Simulation summary

harmonic transition-state theory on RPBE//rev-vdW-DF2 run on MoO(CH₂CHCHCH₂)(ads) → Mo(CH₂CHCHCH₂)(ads) + O(ads) on the Mo(110) surface (remark: no saddle was found on the path) finished: log10 of the backward rate constant in site⁻¹ s⁻¹ at 300 °C and unit coverages = 7.0
harmonic transition-state theory on rev-vdW-DF2 run on H loss from C₂H₂* to give CHC* and H* on the Al-terminated (001) facet of θ-CuAl₂ already covered by 13.7 O adatoms per nm², A = 1.46 nm² (remark: this method missed its lab check on clean surfaces' barriers; the surface itself rearranges; the layer rearranges into a lower form than its reference; the layer has a lower arrangement that the search missed; counts from the reactant's rearranged layer; may include a further rebuilding of the surface) finished: log10 of the backward rate constant in site⁻¹ s⁻¹ at 300 °C and unit coverages = -6.1
harmonic transition-state theory on optB88-vdW//rev-vdW-DF2 run on surface reaction RuO(OH)* + H* → RuO* + H₂O* on the Al-terminated RuAl(100) surface (remark: the same calculation in rev-vdW-DF2 missed its lab check on barriers; a lower path, on which other bonds change too, may exist; a lower minimum than the products' lies just after the saddle; only an estimate, as no saddle converged) finished: log10 of the backward rate constant in site⁻¹ s⁻¹ at 300 °C and unit coverages = 12.9
harmonic transition-state theory on r2SCAN+rVV10//rev-vdW-DF2 run on TiBr₃* → TiBr₂* + Br* on C49 TiSi₂(021) (Si-terminated, a < c < b setting) (remark: the same calculation in rev-vdW-DF2 missed its lab check on barriers) finished: log10 of the backward rate constant in site⁻¹ s⁻¹ at 300 °C and unit coverages = 5.2
harmonic transition-state theory on r2SCAN+rVV10//rev-vdW-DF2 run on surface reaction Al(C₂H₅)₂* + Ti(CH₃)Cl₃* → Al(C₂H₅)₂Cl* + Ti(CH₃)Cl₂* on the Al-terminated γ-TiAl(110) surface (remark: the same calculation in rev-vdW-DF2 missed its lab check on barriers; the energy of spin polarization is rev-vdW-DF2's; the slab's lower magnetic state isn't used; a reactant or product has no intact minimum) finished: log10 of the backward rate constant in site⁻¹ s⁻¹ at 300 °C and unit coverages = 9.4
harmonic transition-state theory on r2SCAN+rVV10//rev-vdW-DF2 run on breakdown of Al(CH₃)Br₂ already adsorbed on tungsten (110) into AlBr₂* and CH₃* (remark: the same calculation in rev-vdW-DF2 missed its lab check on barriers; a bond is so stretched that an adsorbate may be little more than its pieces; only an estimate, as no saddle converged; a reactant or product has no intact minimum) finished: log10 of the backward rate constant in site⁻¹ s⁻¹ at 300 °C and unit coverages = -10.4
harmonic transition-state theory on RPBE//rev-vdW-DF2 run on Zn(C₂H₅)Cl(ads) → Zn(C₂H₅)(ads) + Cl(ads) on the Co(0001) surface (remark: no saddle, as the path falls straight to the products; a reactant or product has no intact minimum) finished: log10 of the backward rate constant in site⁻¹ s⁻¹ at 300 °C and unit coverages = 7.3
harmonic transition-state theory on optB88-vdW//rev-vdW-DF2 run on the reaction SiF3N(CH3)2* → N(CH3)2* + SiF3* on Co/Si-terminated CoSi(100) (remark: the same calculation in rev-vdW-DF2 missed its lab check on barriers; a lower minimum than the products' lies just after the saddle; the saddle is mainly another motion than the bond's breaking) finished: log10 of the backward rate constant in site⁻¹ s⁻¹ at 300 °C and unit coverages = 1.2